monoclinic (P21/c) ZrO2 with Mg on 3.12% of the cation sites and Ta on 6.25% of the cation sites (stress-free, one quasi-random Zr29Ta2MgO64 cell) was studied in r²SCAN (remark: not checked against measurements), where its total energy relative to the ferroelectric orthorhombic phase (Pca21) equals -49.2 meV per formula unit.
Ca,Ta co-doped antipolar orthorhombic Pbca HfO2 with 6.25% Ca and 12.5% Ta on the cation sites (fully relaxed Hf26Ta4Ca2O64 supercell, one special quasi-random structure) was studied in DFT-LDA (remark: not checked against measurements), where its total energy relative to the ferroelectric orthorhombic phase (Pca21) equals -15.8 meV per formula unit.